DFT results

Mo₂Si (P4/nmm) by GGA-PBEsol => density of states N(E) averaged over approximately EF ± 0.2 eV 0.749 states/eV per atom, direction-averaged Drude plasma frequency 3.976 eV, basal-plane Drude plasma energy ħω_p 4.560 eV, free-carrier plasma energy in the c direction 2.415 eV, product of resistivity and electron mean free path, averaged over directions 11.75 10⁻¹⁶ Ω m², in-plane ρ0 × λ (⊥ c) 9.413 10⁻¹⁶ Ω m²
B₅N₂As₃ (R3m) by r²SCAN => density of states N(E) averaged over approximately EF ± 0.2 eV 0.016 states/eV per atom
Mo₄SnPN₂ (P6̄m2), using the Ti₄SnPN₂ cell parameters by AM05 => density of states N(E) averaged over approximately EF ± 0.2 eV 0.768 states/eV per atom
Rh2LiSi2 (P4/mbm) by TM => density of states N(E) averaged over approximately EF ± 0.2 eV 0.233 states/eV per atom
Pt₃Te₂ (R32) by revTPSS => density of states N(E) averaged over approximately EF ± 0.2 eV 0.300 states/eV per atom
Zr₂S (P6₃/mmc), +0.75% axial strain in the [0001] direction by HSEsol => density of states N(E) averaged over approximately EF ± 0.2 eV 0.321 states/eV per atom, energy relative to the unstrained structure 0.830 meV per atom, uniaxial stress (tension positive) 1.823 GPa
Ag₃Al₅ (Pmm2) by HSE => density of states N(E) averaged over approximately EF ± 0.2 eV 0.251 states/eV per atom
V2Ta3 (R-3m), on the lattice of V2Mo3 by LDA+SOC => density of states N(E) averaged over approximately EF ± 0.2 eV 1.302 states/eV per atom
AuGa5 (P-62m) by GGA-PBEsol => density of states N(E) averaged over approximately EF ± 0.2 eV 0.341 states/eV per atom
SnGe₃ (P3m1), -3% axial strain in the [112̄0] direction by r²SCAN => density of states N(E) averaged over approximately EF ± 0.2 eV 0.059 states/eV per atom, energy relative to the unstrained structure 8.387 meV per atom, uniaxial stress (tension positive) -3.365 GPa
AuCu (Pmmn) by vdW-DF3-opt1 => density of states N(E) averaged over approximately EF ± 0.2 eV 0.275 states/eV per atom, mean carrier speed at the Fermi energy 9.705 10⁵ m/s
NiCoSi₂ (P2₁) by r²SCAN => density of states N(E) averaged over approximately EF ± 0.2 eV 0.388 states/eV per atom
RuCo₃Al₄ (P4/mmm) by DFT-LDA => density of states N(E) averaged over approximately EF ± 0.2 eV 0.387 states/eV per atom
Hf₂PtAl₃ (Cmmm) by r2SCAN+SOC => density of states N(E) averaged over approximately EF ± 0.2 eV 0.464 states/eV per atom
SrPtZn₂Si (I4mm) by HISS => density of states N(E) averaged over approximately EF ± 0.2 eV 0.242 states/eV per atom
BaZn₂Ni (R3̄m) by r2SCAN+rVV10+SOC => density of states N(E) averaged over approximately EF ± 0.2 eV 0.627 states/eV per atom, mean carrier speed at the Fermi energy 4.710 10⁵ m/s
Sc₂RhZn (Fm3̄m) by DFT-LDA => density of states N(E) averaged over approximately EF ± 0.2 eV 0.630 states/eV per atom, mean carrier speed at the Fermi energy 5.134 10⁵ m/s
TiNbAl (P6₃/mmc), shear strain of +3.6% between the [112̄0] and [11̄00] directions by HSE => density of states N(E) averaged over approximately EF ± 0.2 eV 0.293 states/eV per atom, energy relative to the unstrained structure 6.290 meV per atom, shear stress 3.410 GPa
WGeSi (P4/mmm) by r²SCAN => density of states N(E) averaged over approximately EF ± 0.2 eV 0.134 states/eV per atom, direction-averaged Drude plasma frequency 2.680 eV, basal-plane Drude plasma energy ħω_p 2.509 eV, free-carrier plasma energy in the c direction 2.993 eV, product of resistivity and electron mean free path, averaged over directions 48.70 10⁻¹⁶ Ω m², in-plane ρ0 × λ (⊥ c) 53.80 10⁻¹⁶ Ω m²
TaNiCu₂ (P4/mmm), using the TaNiAl₂ cell parameters by r²SCAN => density of states N(E) averaged over approximately EF ± 0.2 eV 0.728 states/eV per atom, mean carrier speed at the Fermi energy 3.683 10⁵ m/s, direction-averaged Drude plasma frequency 5.184 eV, basal-plane Drude plasma energy ħω_p 5.521 eV, free-carrier plasma energy in the c direction 4.436 eV, product of resistivity and electron mean free path, averaged over directions 8.865 10⁻¹⁶ Ω m²
BaIrSiO₆ (P312), -2% axial strain in the [112̄0] direction by optB86b-vdW => density of states N(E) averaged over approximately EF ± 0.2 eV 0.649 states/eV per atom, spin polarisation near the Fermi level 28.26 %, largest on-site spin moment 0.767 Bohr magnetons
Cr3Si (Pm-3n), -2.4% biaxial strain in the (001) plane by GGA-PBEsol => density of states N(E) averaged over approximately EF ± 0.2 eV 0.633 states/eV per atom, energy relative to the unstrained structure 24.93 meV per atom, average of the two in-plane principal stresses (tension taken as positive) -15.69 GPa
fcc Ag, -0.8% axial strain in the [111] direction by HSE => density of states N(E) averaged over approximately EF ± 0.2 eV 0.233 states/eV per atom, mean carrier speed at the Fermi energy 16.24 10⁵ m/s
InSn (P4/mmm) by PBEsol+D3(BJ)-ATM => density of states N(E) averaged over approximately EF ± 0.2 eV 0.487 states/eV per atom, mean carrier speed at the Fermi energy 12.01 10⁵ m/s